Relaxed structures from a DFT study of these cases, among others:
- the reaction Mg(OCH3)* + F* + CH3OH(g) → Mg(OCH3)2* + HF(g) at a top Mg atom (originally bonded to 5 F) on MgF2(110)
- the reaction Mg(OCH3)2* → Mg vacancy + Mg(OCH3)2(g) at a top Mg atom (originally bonded to 5 F) on MgF2(110)
- the reaction Mg* + 2 F* → Mg vacancy + MgF2(g) at a top Mg atom (originally bonded to 5 F) on MgF2(110)
- the reaction Mg* + 2 F* + 2 CH3OH(g) → Mg vacancy + Mg(OCH3)2(g) + 2 HF(g) at a top Mg atom (originally bonded to 5 F) on MgF2(110)
- the vacancy left by removing a top Mg atom (originally bonded to 5 F) and 2 F on MgF2(110)
- the etch reaction MgF2(s) + 2 CH3OH(g) → Mg(OCH3)2(g) + 2 HF(g) of bulk MgF2 (P42/mnm)
- the reaction Mg(OCH3)* + F* + Si(CH3)3(OCH3)(g) → Mg(OCH3)2* + SiF(CH3)3(g) at a top Mg atom (originally bonded to 5 F) on MgF2(110)
- the reaction Mg* + 2 F* + 2 Si(CH3)3(OCH3)(g) → Mg vacancy + Mg(OCH3)2(g) + 2 SiF(CH3)3(g) at a top Mg atom (originally bonded to 5 F) on MgF2(110)

They can include metastable forms and reference structures, such as a clean host or a free molecule. Learned potentials proposed many of the starting structures, and made any amorphous part.

A slab (C2F94H6Mg48O2), relaxed in r2SCAN+rVV10 with the first 40 atoms held:
152
Lattice="13.0206 0 0 6.5103 12.1487 0 0 0 30" pbc="T T F"
F 0.002 -0.001 6
F 6.512 -0.001 6
F 6.512 3.036 6
F 13.023 3.036 6
F 6.512 6.074 6
F 13.022 6.073 6
F 6.512 9.111 6
F 13.022 9.111 6
Mg 6.51 1.518 7.135
Mg 13.02 1.518 7.135
Mg 6.51 4.555 7.135
Mg 13.02 4.555 7.135
Mg 6.51 7.592 7.135
Mg 13.02 7.592 7.135
Mg 6.51 10.629 7.135
Mg 13.02 10.629 7.135
F 2.028 1.517 7.167
F 4.482 1.518 7.162
F 8.538 1.517 7.167
F 10.992 1.518 7.162
F 4.481 4.555 7.162
F 8.538 4.554 7.167
F 10.992 4.554 7.162
F 15.048 4.555 7.167
F 4.481 7.592 7.163
F 8.538 7.591 7.167
F 10.992 7.591 7.162
F 15.048 7.592 7.167
F 8.538 10.629 7.167
F 10.992 10.629 7.162
F 15.048 10.629 7.167
F 17.503 10.629 7.162
Mg 3.255 -0.001 7.346
Mg 9.765 -0.001 7.346
Mg 3.255 3.036 7.346
Mg 9.765 3.036 7.346
Mg 3.255 6.074 7.346
Mg 9.765 6.073 7.346
Mg 9.765 9.11 7.346
Mg 16.275 9.111 7.346
F 6.495 -0.001 8.549
F 6.498 3.036 8.549
F 6.495 6.073 8.549
F 13.007 -0.001 8.553
F 13.01 3.037 8.556
F 13.007 6.074 8.553
F 6.496 9.111 8.55
F 13.006 9.111 8.55
F 3.286 0.005 9.259
F 3.288 3.036 9.264
F 9.802 3.036 9.257
F 3.285 6.067 9.259
F 9.802 6.074 9.257
F 9.795 9.113 9.257
F 16.306 9.109 9.257
F 16.312 12.147 9.257
Mg 0.02 0 10.538
Mg 6.53 0 10.53
F 1.313 1.513 10.492
Mg 3.269 1.523 10.541
F 7.827 1.512 10.483
Mg 9.783 1.517 10.532
Mg 6.541 3.037 10.529
Mg 13.053 3.037 10.547
Mg 3.268 4.549 10.541
F 7.827 4.561 10.483
Mg 9.783 4.556 10.532
F 14.334 4.559 10.492
Mg 6.529 6.073 10.53
Mg 13.041 6.074 10.538
F 7.822 7.595 10.491
Mg 9.776 7.594 10.53
F 14.329 7.595 10.497
Mg 16.283 7.588 10.528
Mg 6.524 9.109 10.533
Mg 13.034 9.113 10.532
F 7.819 10.627 10.497
Mg 9.773 10.634 10.528
F 14.332 10.626 10.491
Mg 16.287 10.627 10.53
F 5.226 1.526 10.578
F 11.743 1.524 10.588
F 5.226 4.547 10.578
F 11.743 4.549 10.588
F 5.221 7.587 10.567
F 11.736 7.59 10.573
F 11.732 10.634 10.567
F 18.246 10.632 10.574
F 3.21 0.003 11.804
F 3.159 3.036 11.831
F 9.735 3.036 11.798
F 9.742 6.078 11.8
F 16.23 6.069 11.805
F 9.74 9.116 11.8
F 16.251 9.105 11.8
F 16.253 12.143 11.8
F 0.114 0.008 12.529
F 6.665 3.036 12.502
F 13.194 3.036 12.549
F 6.615 6.086 12.509
F 13.135 6.065 12.528
F 6.589 9.108 12.516
F 13.099 9.113 12.516
F 13.125 12.136 12.509
Mg 3.315 0.009 13.71
F 4.569 1.529 13.706
Mg 9.814 3.036 13.707
F 4.569 4.543 13.706
Mg 3.315 6.064 13.71
Mg 9.815 6.077 13.71
Mg 9.783 9.117 13.709
Mg 16.293 9.104 13.709
Mg 16.326 12.145 13.71
F 11.041 1.515 13.778
Mg 3.28 3.036 13.755
F 11.042 4.557 13.777
F 4.522 7.599 13.844
F 11.027 7.614 13.816
F 11.032 10.622 13.844
F 17.538 10.607 13.815
Mg 6.561 1.522 13.904
Mg 6.561 4.551 13.905
Mg 6.548 7.588 13.929
Mg 13.05 7.595 13.925
Mg 6.54 10.626 13.925
Mg 13.058 10.633 13.93
F 8.594 1.516 13.977
Mg 13.071 1.513 13.954
F 8.594 4.557 13.977
Mg 13.071 4.559 13.954
F 8.579 7.585 13.96
F 15.083 7.587 13.963
F 8.573 10.634 13.964
F 15.089 10.636 13.961
O 2.11 1.482 14.361
O 15.131 4.59 14.362
F 6.471 0.012 15.057
F 6.463 3.036 15.053
F 12.84 3.036 15.1
F 6.471 6.061 15.057
F 12.873 6.094 15.08
F 6.516 9.109 15.068
F 13.026 9.112 15.068
F 19.383 12.127 15.08
C 2.269 1.324 15.793
C 15.288 4.749 15.795
H 2.164 0.271 16.079
H 3.256 1.682 16.119
H 3.252 4.385 16.123
H 15.191 5.803 16.079
H 1.494 1.875 16.325
H 14.509 4.204 16.326

A slab (C2F94H6Mg48O2), relaxed in r2SCAN+rVV10 with the first 40 atoms held:
152
Lattice="13.0206 0 0 6.5103 12.1487 0 0 0 30" pbc="T T F"
F 0.002 -0.001 6
F 6.512 -0.001 6
F 6.512 3.036 6
F 13.023 3.036 6
F 6.512 6.074 6
F 13.022 6.073 6
F 6.512 9.111 6
F 13.022 9.111 6
Mg 6.51 1.518 7.135
Mg 13.02 1.518 7.135
Mg 6.51 4.555 7.135
Mg 13.02 4.555 7.135
Mg 6.51 7.592 7.135
Mg 13.02 7.592 7.135
Mg 6.51 10.629 7.135
Mg 13.02 10.629 7.135
F 2.028 1.517 7.167
F 4.482 1.518 7.162
F 8.538 1.517 7.167
F 10.992 1.518 7.162
F 4.481 4.555 7.162
F 8.538 4.554 7.167
F 10.992 4.554 7.162
F 15.048 4.555 7.167
F 4.481 7.592 7.163
F 8.538 7.591 7.167
F 10.992 7.591 7.162
F 15.048 7.592 7.167
F 8.538 10.629 7.167
F 10.992 10.629 7.162
F 15.048 10.629 7.167
F 17.503 10.629 7.162
Mg 3.255 -0.001 7.346
Mg 9.765 -0.001 7.346
Mg 3.255 3.036 7.346
Mg 9.765 3.036 7.346
Mg 3.255 6.074 7.346
Mg 9.765 6.073 7.346
Mg 9.765 9.11 7.346
Mg 16.275 9.111 7.346
F 6.51 0 8.55
F 13.017 6.073 8.549
F 0.001 -0.001 8.553
F 6.508 3.035 8.552
F 13.019 3.037 8.552
F 6.506 6.074 8.553
F 6.508 9.111 8.55
F 13.018 9.111 8.551
F 3.263 0.003 9.26
F 3.257 3.036 9.261
F 9.768 3.036 9.257
F 9.766 6.075 9.257
F 16.272 6.069 9.261
F 9.762 9.116 9.258
F 16.283 9.105 9.258
F 16.28 12.146 9.257
Mg 0.013 0.001 10.541
F 1.307 1.524 10.525
Mg 3.264 1.522 10.536
F 5.218 1.513 10.543
F 7.812 1.523 10.533
Mg 9.77 1.515 10.531
F 11.727 1.511 10.54
Mg 6.511 3.039 10.537
Mg 13.022 3.034 10.537
F 5.205 4.548 10.529
F 11.72 4.549 10.537
Mg 3.247 4.551 10.536
F 7.805 4.561 10.536
Mg 9.762 4.557 10.531
F 14.314 4.56 10.54
Mg 6.499 6.071 10.54
Mg 13.01 6.076 10.53
F 5.211 7.596 10.531
F 7.804 7.587 10.543
Mg 9.762 7.598 10.529
F 11.718 7.6 10.523
F 14.32 7.585 10.537
Mg 16.276 7.585 10.535
Mg 6.511 9.111 10.532
Mg 13.021 9.111 10.535
F 7.811 10.626 10.527
Mg 9.766 10.636 10.535
F 11.723 10.636 10.541
F 14.324 10.621 10.519
Mg 16.281 10.624 10.53
F 18.239 10.635 10.547
Mg 13.032 12.146 10.53
F 3.214 0.01 11.815
F 3.255 3.036 11.823
F 9.765 3.036 11.796
F 3.295 6.062 11.815
F 9.767 6.081 11.797
F 9.769 9.119 11.803
F 16.271 9.102 11.804
F 16.273 12.14 11.797
F 0.068 0.012 12.533
F 13.04 3.006 12.522
F 6.497 3.066 12.522
F 6.449 6.06 12.533
F 12.978 6.091 12.507
F 6.514 9.111 12.516
F 13.024 9.11 12.518
F 13.07 12.13 12.508
Mg 3.283 0.017 13.728
Mg 3.257 3.036 13.743
Mg 9.767 3.036 13.707
Mg 9.741 6.083 13.707
Mg 16.251 6.056 13.728
Mg 9.769 9.123 13.714
Mg 16.275 9.098 13.715
Mg 16.302 12.139 13.707
F 4.551 1.522 13.768
F 14.982 4.551 13.77
F 17.512 10.606 13.848
Mg 6.541 1.514 13.901
F 8.556 1.499 13.879
F 11 1.521 13.857
F 8.535 4.551 13.861
F 10.978 4.574 13.875
Mg 12.993 4.559 13.901
F 4.479 7.584 13.941
Mg 6.511 7.595 13.927
F 8.533 7.617 13.851
F 10.982 7.594 13.924
Mg 13.012 7.591 13.933
F 15.04 7.59 13.889
Mg 6.514 10.627 13.928
F 8.546 10.637 13.944
F 11.005 10.632 13.884
Mg 13.032 10.63 13.932
F 15.062 10.627 13.928
Mg 13.034 1.52 13.963
Mg 6.501 4.552 13.964
O 2.082 1.511 14.356
O 4.432 4.562 14.354
F 6.487 0.008 15.062
F 6.634 3.004 15.082
F 12.895 3.068 15.081
F 6.669 6.096 15.085
F 13.044 6.065 15.062
F 6.51 9.11 15.071
F 13.02 9.111 15.071
F 19.376 12.127 15.085
C 2.241 1.45 15.8
C 4.27 4.622 15.798
H 3.304 1.527 16.071
H 3.204 4.586 16.066
H 1.836 0.511 16.183
H 4.713 5.542 16.186
H 1.688 2.264 16.271
H 4.789 3.784 16.267
